With r2SCAN, we obtain for Lu3Sc3V6Ge5Si [Imm2] a net magnetization of 0.0 μ_B/atom. With r²SCAN+rVV10, we obtain for PtWCl6 (platinum tungsten chloride) [P-1] (remark: the magnetic order is undecided) a net magnetization of 0.1 μ_B/atom.